DFT results

Cu2ZnSiSe4 (space group I-42m), In substituting for Zn, 1 in 4 by rMS-RPBEl (remark: doubtful) => net μ_spin per cell 0.185 μ_B, maximum local spin moment 0.049 μ_B
strontium monosulfide (SrS), (001) thin film, thickness of about 15 Å, with substitution of the outermost Sr by Pb by BLYP => electron affinity χ 2.92 eV
Mn2CoPtNi2Al2 (space group P-4m2), Cd substituting for Mn, 1 in 8 by vdW-DF2 (remark: doubtful: it includes the strain energy of another functional's geometry) => substitution energy E_sub 1.39 eV
Cu7 Ir1 (space group Fm-3m, No. 225), neutral copper-on-iridium antisite defect, 32-atom supercell, Cu-rich conditions by SOGGA (remark: doubtful: it includes the strain energy of another functional's geometry) => formation energy E_f 0.14 eV
Au1 Ga6 Ru5 (space group Immm, No. 71) by DFT (r2SCAN) => enthalpy of formation -0.33 eV atom⁻¹
Pt3 Ti5 (space group Cmmm, No. 65) by DFT (PBEsol) => mean atomic volume 15.4 Å^3/atom
K2Cu3Se4O12 (space group P-1), neutral O vacancy (site 3 of 6), 42-atom cell by hybrid DFT (HSE06) (remark: doubtful: the moment doesn't fit the electron count, so bands are partly filled on this k-mesh) => calculated largest gap near EF 1.748 eV, calculated energy separation between the highest filled and lowest empty states 0.000 eV, net μ_spin per cell 5 μ_B, maximum local spin moment 0.780 μ_B
Co1 Cu1 Ni2 (110) surface (space group P4/mmm, No. 123), 5.2 Å slab by PBEsol+DMFT => highest long-lived on-site d-electron moment in the paramagnetic (PM) phase 1.661 μ_B, largest instantaneous d-electron local moment 1.880 μ_B
Co1 Ni2 Ru3 (010) surface (space group Cm, No. 8), 6.5 Å slab by BEEF-vdW => net magnetic moment μ 0.36 μ_B/atom
Cd2 O6 Sn3 Zn1 (space group Cm, No. 8), neutral missing oxygen atom (next to 1 Cd, 2 Sn and 1 Zn), 24-site supercell by r²SCAN+D3(BJ) => average outward breathing displacement of the defect's nearest neighbours 0.031 Å, greatest distance moved by any host atom 0.371 Å
cubic Laves phase YbCo2 by PBEsol+SOC (remark: 4f moments left out) => density of states N(E) averaged over approximately EF ± 0.4 eV 1.230 states/eV per atom, maximum local spin moment 1.325 μ_B, largest magnitude of the atomic orbital moment μL 0.107 μ_B
Al3 Au1 Y4 (110) surface (space group P4/mmm, No. 123), 12.6 Å slab by hybrid DFT (HSE06) => E_vac − EF 3.56 eV
CaV2O5 (space group Pmmn), Sb substituting for Ca, 1 in 4 by SOGGA (remark: doubtful) => net μ_spin per cell 0.009 μ_B, maximum local spin moment 1.073 μ_B
Ge2 Ir1 Rh1 Sr1 (space group I-4m2, No. 119), neutral missing germanium atom, 25-site supercell by mBEEF => density of states N(E) averaged over approximately EF ± 0.4 eV 0.381 states/eV per atom
SrIn2N2 (space group P63/mmc), (11-20) surface, 5.2 Å film by DFT (LDA) => E_vac − EF 3.28 eV
Ba1 Co1 O5 Ru1 (110) surface (space group C2/c, No. 15), 10.4 Å slab by hybrid DFT (HSE06) (remark: doubtful) => calculated energy gap 1.69 eV
Mo1 N2 Zr1 (space group P31m, No. 157), neutral missing molybdenum atom (6-fold site), 36-atom host supercell, chemical potentials taken from the elemental phases by rVV10 (remark: doubtful: it includes the strain energy of another functional's geometry) => formation energy E_f 3.25 eV
Cd3 Se1 Te4 Zn2 (space group Cm, No. 8) by DFT (r2SCAN) => bulk modulus 45 GPa
SrPtGa3 (space group I4mm), (100) surface, 8.7 Å film by PET-OMat-S (machine-learned potential) => surface energy γ 0.73 J m⁻²
Cu1 O1 S1 Sc1 (space group P4/nmm, No. 129) by r²SCAN-L (remark: doubtful: it includes the strain energy of another functional's geometry) => enthalpy of formation -2.01 eV atom⁻¹
Cl1 I3 K4 (space group Pm-3m, No. 221) by AM05 => speed of sound (longitudinal, polycrystalline) 2.647 km s⁻¹, polycrystalline shear wave velocity 1.502 km s⁻¹, Debye temperature ΘD from the average sound velocity 142.1 K
Ba2 O6 Se1 Sr1 (110) surface (space group Fm-3m, No. 225), 8.8 Å slab by hybrid DFT (HSE06) => calculated energy gap 2.99 eV
molybdenum mononitride (MoN) (space group P3m1, No. 156), molybdenum-site cobalt, substituted fraction x = 1/18 by DFT (PBEsol) => substitution energy E_sub 0.56 eV
Au1 Mg6 Zn1 (space group I4/mmm, No. 139) by MACE-MPA-0 (machine-learned potential) => bulk modulus 43 GPa
RhPt5Pd4 (space group P4/mmm), (110) surface, 3.9 Å film by DFT (PBEsol) => density of states N(E) averaged over approximately EF ± 0.2 eV 1.686 states/eV per atom
Mg1 N2 V1 (11-20) surface (space group R-3m, No. 166), 5.8 Å slab by hybrid DFT (HSE06) (remark: doubtful) => electron affinity χ 3.02 eV
In2 P1 Sb1 (space group I-42d, No. 122) by DFT (PBEsol) => enthalpy of formation -0.12 eV atom⁻¹
Fe2 Ta5 Ti1 (space group P-4m2, No. 115) by hybrid DFT (HSE06) => mean atomic volume 15.7 Å^3/atom
Ca2PdAuAl2Ge2 (space group Pm) by DFT (r2SCAN) => crystallographic density Dx 5.699 g/cm3, mean NN distance 2.679 Å, average bond length from Pd to its 6 closest atoms 2.576 Å, average bond length from Au to its 6 closest atoms 2.671 Å
C5 Si2 Ti2 W1 (space group R3m, No. 160), carbon-site germanium (site 3 of 5), substituted fraction x = 1/20 by hybrid DFT (HSE06) => density of states N(E) averaged over approximately EF ± 0.4 eV 0.234 states/eV per atom
Sb3 Se1 Zr5 (space group P63/mcm, No. 193), antimony-site bismuth, substituted fraction x = 1/12 by r²SCAN+SOC => density of states N(E) averaged over approximately EF ± 0.4 eV 0.559 states/eV per atom
Ga1 Ir2 Ta1, (100) thin film, film thickness ca. 8 Å, Miller indices {110} in the underlying tetragonal lattice, In substitution at the outermost Ga positions by DFT (LDA) (remark: doubtful) => density of states N(E) averaged over approximately EF ± 0.2 eV 0.622 states/eV per atom